At the HSE06 ΔSCF on r2SCAN geometries level, the hafnium-vacancy pair (HfSi–VSi) in low quartz (silica) (charge 0, atom: O with 2 O at 1.44 to 1.48 Å and 1 Hf at 2.44 Å, part of the defect) (remark: such values missed their lab check) shows an O 1s core-level binding energy shift from the defect-free crystal of 4.25 eV.
According to HSE06 ΔSCF on r2SCAN geometries, an O atom (neighbours Ga at 1.79 Å (which has 4 O), Ga at 1.80 Å (3 O); 2.81 Å from the defect) at an O vacancy holding one H (charge -1; as H on metal; the missing O was bonded to 2 In, 1 Ga and 1 Zn; nearest metals Ga at 1.7 Å, Zn at 2.6 Å, In at 2.6 Å, In at 3.0 Å and Zn at 3.4 Å) in amorphous InGaZnO4 of low density (4.75 g/cm³) (remark: not checked against measurements; a learned potential made the glass; it may ionize in a larger cell; metals trap two of the electrons, and in HSE06 such forms are almost never as stable as charge +1; includes a lasting rearrangement of the glass; without the cell's charged background, about 0.2 eV higher per unit of positive charge) has a ΔBE(O 1s) relative to the O mean in the defect-free film of -0.63 eV.
According to PBEsol ΔSCF on r2SCAN geometries, Hf on Al's site in α-Al2O3 (R-3c) (charge +1, atom: O with 3 Al at 1.85 to 2.02 Å and 1 Hf at 1.97 Å, 2.0 Å from the defect) (remark: such values missed their lab check) has an O 1s core-level binding energy shift from the defect-free crystal of 0.66 eV.
According to HSE06 ΔSCF on r2SCAN+rVV10 geometries, a surface O atom (bonded to 6 La; 3.2 Å below the surface's top heavy atom; one of 2 alike) of hydroxylated hexagonal La2O3(0001) (10.0 OH/nm²) (remark: its lab check passed, but had no case like this; one of several forms of this termination; the surface is metastable, as it has a lower form; the substrate's O line converged slowly; a little less sure, as it converged slowly) has an O 1s BE shift from the substrate signal of -0.27 eV.
According to HSE06 ΔSCF on r2SCAN geometries, an O atom (neighbours Ga at 1.86 Å (which has 3 O), Zn at 1.89 Å (3 O), In at 2.11 Å (5 O); 2.09 Å from the defect) at an O vacancy holding one H (charge +1; as H on metal; the missing O was bonded to 2 In, 1 Ga and 1 Zn; nearest metals Ga at 1.8 Å, In at 2.1 Å, Zn at 2.5 Å, In at 2.5 Å and In at 3.6 Å) in amorphous multicomponent oxide with In, Ga and Zn cations in a mole ratio of 2:3:1 (remark: not checked against measurements; a learned potential made the glass; without the cell's charged background, about 0.2 eV higher per unit of positive charge) has a ΔBE(O 1s) relative to the O mean in the defect-free film of 0.27 eV.
According to PBEsol ΔSCF on HSE06 geometries, an O atom (bonded to 3 Si at 1.76 to 1.85 Å; 1.8 Å from the defect's centre; 4.3 Å into the amorphous SiO2 from the interface) at a Si dangling bond (backed by three O) (charge +1; 3.4 Å into the amorphous SiO2 from the interface) in a stack of SiO2 film on the Si(001) substrate (remark: atoms' shifts narrowly missed their lab check; one small model of the interface; a final state kept from drawing electrons into an empty level) has an O 1s chemical shift from the average binding energy in the bulk-like region of the amorphous SiO2 in the absence of the defect of 2.57 eV, an O 1s binding energy shift due to initial-state effects, relative to the line averaged over the interior of the amorphous SiO2 before the defect is introduced of 3.06 eV and an O 1s CLS, screening part (ref. mean line inside defect-free a-SiO2) of -0.49 eV.
At the HSE06 ΔSCF on r2SCAN geometries level, an O atom (neighbours Ga at 1.94 Å (which has 5 O), In at 2.07 Å (5 O), In at 2.09 Å (5 O); 2.44 Å from the defect) at interstitial H (charge -1; as H on metal; nearest metals In at 1.8 Å, In at 2.3 Å, In at 2.4 Å, Zn at 2.7 Å and In at 3.4 Å) in amorphous multicomponent oxide with In, Ga and Zn cations in a mole ratio of 5:1:3 (remark: not checked against measurements; a learned potential made the glass; usually not the lowest form at this charge; includes a lasting rearrangement of the glass; without the cell's charged background, about 0.2 eV higher per unit of positive charge) shows a ΔBE(O 1s) relative to the O mean in the defect-free film of -0.80 eV.
At the PBEsol ΔSCF on HSE06 geometries level, an O atom (bonded to 2 Si at 1.65 to 1.68 Å with an angle of 121°; 4.9 Å from the defect's centre; 0.7 Å into the amorphous SiO2 from the interface) at an O vacancy (charge 0; 0.6 Å into the amorphous SiO2 from the interface) in a stack of SiO2/4H-SiC(11-20) stack (remark: atoms' shifts narrowly missed their lab check; one small model of the interface) shows an O 1s binding energy shift with respect to the same atom without the defect of 0.00 eV, an initial-state part of the defect-induced O 1s BE shift (same atom, with vs. without the defect) of -0.02 eV and a ΔEB^final(O 1s), screening term only, vs. the same atom without the defect of 0.02 eV.
According to r2SCAN ΔSCF, a gold-for-indium substitution (AuIn) in bixbyite indium(III) oxide (Ia-3, No. 206) (charge +2, on the In site with 6 O at 2.18 Å, atom: O with 1 Au at 2.03 Å and 3 In at 2.23 to 2.29 Å, 2.0 Å from the defect) (remark: such values missed their lab check) has an O 1s core-level binding energy shift from the defect-free crystal of 1.33 eV, an O 1s initial-state CLS vs. defect-free bulk of 1.78 eV and a final-state relaxation contribution to the O 1s BE shift from the perfect-lattice value of -0.45 eV.
According to PBEsol ΔSCF on r2SCAN geometries, the nitrogen-vacancy pair (NO–VO) in cubic yttria (Ia-3, No. 206) (charge -1, atom: O with 4 Y at 2.25 to 2.29 Å, 3.2 Å from the defect) (remark: such values missed their lab check) has an O 1s core-level binding energy shift from the defect-free crystal of -0.33 eV.
At the HSE06 ΔSCF on r2SCAN geometries level, an O atom (neighbours Zn at 1.86 Å (which has 3 O), Ga at 1.90 Å (4 O), Zn at 1.99 Å (4 O), Zn at 2.07 Å (3 O); 2.73 Å from the defect) at an O vacancy holding one H (charge +1; as H on metal; the missing O was bonded to 1 Ga and 2 Zn; nearest metals Ga at 1.8 Å, Zn at 1.9 Å, Zn at 2.3 Å, Zn at 2.6 Å and Ga at 3.3 Å) in amorphous multicomponent oxide with In, Ga and Zn cations in a mole ratio of 1:3:6 (remark: not checked against measurements; a learned potential made the glass; without the cell's charged background, about 0.2 eV higher per unit of positive charge) shows a ΔBE(O 1s) relative to the O mean in the defect-free film of 0.91 eV.
At the LAK ΔSCF on r2SCAN geometries level, an O atom (neighbours Ga at 1.81 Å (which has 4 O), Zn at 1.97 Å (4 O), Zn at 2.00 Å (4 O); 2.54 Å from the defect) at interstitial H (charge -1; as H on metal; nearest metals Ga at 1.5 Å, Zn at 2.2 Å, Zn at 2.3 Å, Zn at 2.9 Å and Zn at 3.4 Å) in a-Ga-Zn-O (cation ratio Ga:Zn = 1:2) (remark: not checked against measurements; a learned potential made the glass; usually not the lowest form at this charge; without the cell's charged background, about 0.2 eV higher per unit of positive charge) shows a ΔBE(O 1s) relative to the O mean in the defect-free film of -0.18 eV.
At the PBEsol ΔSCF on HSE06 geometries level, an O atom (bonded to 3 Al at 1.76 to 1.86 Å; 2.5 Å from the defect's centre; 2.9 Å into the amorphous Al2O3 from the interface at the N face (000-1) of Al0.25Ga0.75N) at an O vacancy (charge +2; 1.1 Å into the amorphous Al2O3 from the interface at the N face (000-1) of Al0.25Ga0.75N) in a stack of Al2O3 on (0001)-oriented Al0.25Ga0.75N (remark: atoms' shifts narrowly missed their lab check; one small model of the interface; the glass has partly ordered; includes a wider rearrangement of the stack) shows an O 1s binding energy shift with respect to the same atom without the defect of 0.85 eV, an initial-state part of the defect-induced O 1s BE shift (same atom, with vs. without the defect) of 1.02 eV and a ΔEB^final(O 1s), screening term only, vs. the same atom without the defect of -0.17 eV.
According to HSE06 ΔSCF, an O atom (bonded to 2 Si at 1.65 to 1.66 Å with an angle of 138°; 2.3 Å from the defect's centre; 0.1 Å into the Si from the Si/SiO2 interface at the channel's upper face) at a Si dangling bond (backed by two Si and one O) with added Cl (charge 0; 0.2 Å into the Si from the Si/SiO2 interface at the channel's upper face) in a stack of HfO2/SiO2 on a (001)-oriented silicon substrate (remark: atoms' shifts narrowly missed their lab check; one small model of the interface) has an O 1s binding energy shift with respect to the same atom without the defect of 0.18 eV.
At the r2SCAN ΔSCF level, an O atom (of a hydroxyl; neighbours Zn at 1.94 Å (which has 4 O), Ga at 2.14 Å (5 O), In at 2.25 Å (4 O); H at 1.001 Å; 1.0 Å from the defect) at interstitial H (charge -1; as a hydroxyl; nearest metals Zn at 2.4 Å, Ga at 2.5 Å, Ga at 2.6 Å, In at 2.8 Å and Ga at 2.8 Å) in amorphous multicomponent oxide with In, Ga and Zn cations in a mole ratio of 2:1:2 (remark: a learned potential made the glass; the structure isn't a minimum in HSE06; it may ionize in a larger cell; metals trap two of the electrons, and in HSE06 such forms are almost never as stable as charge +1; includes a lasting rearrangement of the glass; without the cell's charged background, about 0.2 eV higher per unit of positive charge) shows a ΔBE(O 1s) relative to the O mean in the defect-free film of 0.79 eV.
According to r2SCAN ΔSCF on r2SCAN+rVV10 geometries, an O atom (bonded to H and C, and to Si of the surface) of intact adsorbed EtOH on bare Si(100) in the p(2×2) buckled-dimer reconstruction (0.85 nm⁻² coverage) (remark: not checked against measurements) has a core-level O 1s binding-energy shift (relative to O bonded to H and C in gaseous EtOH) of 1.12 eV, an initial-state part of the O 1s shift (relative to O bonded to H and C in gaseous EtOH) of 3.95 eV and a final-state (screening) part of the O 1s shift (relative to O bonded to H and C in gaseous EtOH) of -2.83 eV.
According to LAK ΔSCF on r2SCAN geometries, the O atom (of those within 4 Å) whose 1s level changes most at an O vacancy holding one H (charge -1; with two electrons trapped on metals) in a-Ga-Zn-O (cation ratio Ga:Zn = 1:1) (remark: not checked against measurements; a learned potential made the glass; without the cell's charged background, about 0.2 eV higher per unit of positive charge; most sites are probably less stable than at charge +1) has a site-averaged O 1s CLS (6 sites, site BE minus mean O BE in the defect-free film) of -0.56 eV, an O 1s core-level binding energy shift relative to the O average in the defect-free film (minimum over 6 sites) of -1.24 eV and a highest O 1s core-level shift among 6 sites, relative to the mean O 1s binding energy of the defect-free film of 0.35 eV.
At the r2SCAN ΔSCF level, an O atom (of a hydroxyl; neighbours Zn at 2.03 Å (which has 4 O), In at 2.20 Å (6 O); H at 0.985 Å; 0.99 Å from the defect) at interstitial H (charge -1; as a hydroxyl; nearest metals Zn at 2.4 Å, In at 2.4 Å, In at 2.8 Å, Zn at 3.0 Å and In at 3.0 Å) in a-In-Zn-O (cation ratio In:Zn = 1:2) (remark: a learned potential made the glass; it may ionize in a larger cell; metals trap two of the electrons, and in HSE06 such forms are almost never as stable as charge +1; without the cell's charged background, about 0.2 eV higher per unit of positive charge) shows a ΔBE(O 1s) relative to the O mean in the defect-free film of 0.57 eV.
According to r2SCAN ΔSCF, Rh on Hf's site in HfZrO4 (Pc) (polar orthorhombic phase, Hf and Zr in alternate (001) planes, charge -1, atom: O with 1 Hf at 2.02 Å and 2 Zr at 2.02 to 2.14 Å, 2.9 Å from the defect) (remark: such values missed their lab check) has an O 1s core-level shift relative to the same site in the perfect crystal of -0.68 eV, an O 1s core-level binding energy shift relative to the average over O sites in the perfect crystal of -0.45 eV, an O 1s BE shift due to initial-state effects, relative to the same lattice site in the pristine bulk of -0.66 eV and a final-state contribution to the O 1s core-level shift relative to the same site in the perfect crystal of -0.02 eV.
According to HSE06 ΔSCF on r2SCAN geometries, an iridium-for-hafnium substitution (IrHf) in monoclinic hafnia (charge -3, atom: O with 2 Hf at 1.98 to 2.10 Å and 1 Ir at 2.01 Å, 2.0 Å from the defect) (remark: such values missed their lab check) has an O 1s core-level shift relative to the same site in the perfect crystal of -0.74 eV and an O 1s core-level binding energy shift relative to the average over O sites in the perfect crystal of -1.00 eV.
At the HSE06 ΔSCF on r2SCAN geometries level, an oxygen interstitial defect (O_i) in wurtzite aluminum nitride (charge 0, atom: O with 1 N at 1.47 Å and 2 Al at 1.73 to 1.83 Å, part of the defect) (remark: such values missed their lab check) shows an O 1s BE shift referenced to the oxygen-on-nitrogen defect with charge +1 of -1.19 eV.
At the HSE06 ΔSCF level, an O atom (bonded to 3 Hf at 2.01 to 2.16 Å; 5.9 Å into the amorphous HfO2 from the interface) in a stack of a-HfO2/a-InGa3Zn2O8 stack (remark: atoms' shifts narrowly missed their lab check; one small model of the interface; includes this model's interface dipole) shows a ΔBE(O 1s) vs. the amorphous InGa3Zn2O8 interior mean of -0.49 eV.
At the PBEsol ΔSCF on r2SCAN geometries level, the fluorine-vacancy pair (FO–VZn) in B4 zinc oxide (charge -1, atom: O with 3 Zn at 1.88 to 1.89 Å, 2.1 Å from the defect) (remark: such values missed their lab check) shows an O 1s core-level binding energy shift from the defect-free crystal of -1.43 eV.
According to r2SCAN ΔSCF on HSE06 geometries, an O atom (bonded to 1 N at 1.54 Å and 2 Al at 1.79 to 1.80 Å; bonded to the added N; 4.3 Å into the amorphous Al2O3 from the interface) at an O vacancy with added N (charge +1; 5.2 Å into the amorphous Al2O3 from the interface) in a stack of a-Al2O3/a-In3GaZn2O8 stack (remark: atoms' shifts narrowly missed their lab check; one small model of the interface; includes a wider rearrangement of the stack; includes this model's interface dipole) has an O 1s chemical shift from the average binding energy in the bulk-like region of the amorphous In3GaZn2O8 in the absence of the defect of 2.27 eV.